Calculated properties

ThNiCuSi2 (I-4m2) by PBEsol → ΔHf -0.78 eV per atom
Ba3Bi4O12 (P4/mmm) by r²SCAN → ΔHf -1.75 eV per atom